Simulation summary

InP (F-43m) with 6.25% of the In atoms replaced by Hg (1.2×10²¹ cm⁻³) (periodically repeated neutral impurity, at the pure host's r2SCAN+rVV10 lattice constants, SOC not included) was studied in r2SCAN (remark: not checked against measurements), where its rigid-band E_V − E_F of the undoped host at the same hole density equals 0.273 eV and its rigid-band density of states at the Fermi level of the undoped host at the same hole concentration equals 7.1e+21 per eV per cm³.
S diffusion along the coincidence interface of Rh(111) with bcc Ta(110) (6:5 surface cells in registry, relative rotation 19.5°, tantalum strained by -0.4% and -2.4%) was studied in r2SCAN (remark: this method missed its lab check; an idealized interface; metastable, as the host can rebuild around the defect; the defect probably lies lower away from the interface), where its energy of interstitial or interstitialcy S above the most favourable S configuration there equals 1.06 eV.
Within r2SCAN+rVV10 on rev-vdW-DF2 geometries, an ordered monolayer of the thiol C4H10S (R-SH → RS* + ½ H2, R = butyl) on bare (0001) surface of θ-TaN ending in an Ta layer (coverage 4.48 molecules nm⁻², 1 per surface cell) (remark: not checked against measurements) is found to have a Φ_bare of 5.25 eV.
Within B3LYP-D4/C-PCM, the NH3-induced splitting of the Si–N bond in a water-solvated silicon nitride cluster (Si(OH)3-NH2) (associative pathway, 3 additional explicit waters, etchant concentration 1 mol/L) (remark: this method missed its lab check; ωB97M-V's Si-N barriers are far below those from measured etch rates) is found to have a ΔG at 25 °C from the lower to the upper of the two points defining the ωB97M-V barrier of 45.8 kJ mol⁻¹.